First-principles data

a (100)-oriented Zr4GaSi surface (I422, no. 97) (terminated by half a plane of GaSi, with 2 Zr beneath) was studied in DFT-r2SCAN, where its surface energy γ equals 2.30 J m⁻². Within r2SCAN+U, a (110)-oriented barium cobalt vanadate surface (I41/acd, no. 142) (terminated by half a plane of Ba2Co2, with 2 O beneath) is found to have an average surface energy of 0.89 J m⁻², an energy of occupied surface states above the valence band maximum of 0.11 eV, a depth of empty surface states below the conduction band minimum of 0.18 eV and a tensile surface stress averaged over both faces and all in-plane directions of -0.7 N/m. A Ba-on-Sc antisite defect in BaSc2Te4 (Pnma, no. 62) (Wyckoff 4c, x = 0.06, y = 0.25, z = 0.39) was studied in r2SCAN+rVV10 with HSE06 band edges, where its (0/-1) thermodynamic transition level above the valence band edge equals 0.02 eV and its (0/-1) thermodynamic transition level below the conduction band edge equals 1.02 eV. Within DFT-r2SCAN, a (10-1)-oriented CuNbTe2 surface (P21/m, no. 11) (terminated by 2 Te, with Nb beneath) is found to have an E_vac − E_F of 4.59 eV. Within DFT-r2SCAN, the (001) surface of LaCuMgSe3 (P21/m) (ending in Se over MgSe, from the bulk band edges) is found to have an electron affinity (EA) of 4.10 eV. Within r2SCAN+rVV10 with HSE06 band edges, interstitial H in RbBSe3 (P21/c, no. 14) is found to have a number of unpaired electrons per defect of charge +1 of 0.00, a number of unpaired electrons per defect of charge 0 of 1 and a number of unpaired electrons per defect of charge -1 of 0.00. A P-on-S antisite defect in CdGaPS (R3m, no. 160) (under the most favorable growth conditions for the defect) was studied in r2SCAN with HSE06 band edges (remark: further charges may be stable), where its defect formation energy ΔH_D,q (q = +1, E_F = E_V) equals 1.25 eV, its defect formation energy ΔH_D,q (q = 0, E_F = E_V) equals 1.05 eV and its defect formation energy ΔH_D,q (q = -1, E_F = E_V) equals 1.67 eV. a (130)-oriented BaLaCuO3 surface (Cmcm, no. 63) (O-terminated, with CuO2 beneath) was studied in DFT-r2SCAN, where its surface energy γ equals 0.51 J m⁻². Within DFT-HSE06, a (001)-oriented SrCl2·2H2O surface (C2/c, no. 15) (H-terminated, with O and H beneath, from the bulk band edges) is found to have a VBM depth below vacuum of 8.00 eV. Within DFT-HSE06, a (130)-oriented RbEr2Cu3S5 surface (Cmcm, no. 63) (Cu-terminated, with Rb beneath, from the bulk band edges) (remark: 4f levels left out) is found to have a VBM depth below vacuum of 4.84 eV. The (101) surface of δ-GeS2 (I41/acd) (ending in S over Ge, S, S, GeS and S) was studied in r2SCAN+rVV10, where its surface energy γ equals 0.57 J m⁻². A La-for-Ge substitution in α-germanium telluride (R3m, no. 160) was studied in r2SCAN+rVV10 with HSE06 band edges (remark: further charges may be stable), where its (+1/0) thermodynamic transition level above the valence band edge equals 0.72 eV and its (+1/0) thermodynamic transition level below the conduction band edge equals 0.00 eV.